Calculated properties

Calculations on a 2D sheet of Bi₄S₃Te₃ (C2/m) (thickness of 2 layers) with PET-MAD-S 1.6+D3(BJ) (machine-learned potential) yield a cleavage energy of 0.32 J/m2.
Calculations on HfSi₂Ti (Pmn2₁) with MS2 yield an electronic density of states near the Fermi level (within about 0.4 eV) of 0.316 states/eV per atom.
Calculations on the (11-20) surface of Ga2AlN3 (P3m1) (4.7 Å film) with PBEsol yield a γ_surf of 2.18 J/m2.
With PBEsol, we obtain for substitutional Hf on the Zr site in rock-salt NZr (Fm-3m) (substitution level 1/16) an electronic density of states near the Fermi level (within about 0.4 eV) of 0.309 states/eV per atom.